ωB97M-V/C-PCM//B3LYP-D4 predicts that the aqueous cleavage of the Si-Br bond of Si(SiH3)3-Br (a cluster model of silicon after a halogen's etch) by HF2⁻ (no further explicit waters, etchant at 1 mol/L, associative path) (remark: this method missed its lab check; with so few waters the separated reactants lie too high, so the etchant seems too reactive) has a free energy of the adduct intermediate relative to the isolated reactants at 25 °C of -41.8 kJ mol⁻¹ and a free energy of the product complex with respect to the isolated reactants at 25 °C of -50.5 kJ mol⁻¹.

LC-ωPBE-D3(BJ)/SMD//B3LYP-D4 predicts that Si-N bond breaking by 2 HF (aqueous, Si3N4 cluster model Si(NHSiH3)3-NH2) (3 further explicit waters, etchant at 1 mol/L, its parts already together, associative path) (remark: this method missed its lab check) has a free energy of the adduct intermediate relative to the isolated reactants at 25 °C of -39.0 kJ mol⁻¹.